Calculated properties

Task: estimate the r²SCAN+D3(BJ) result for Al₂SiGeP₂ (space group Cm) (remark: doubtful).
Answer: static dielectric constant 11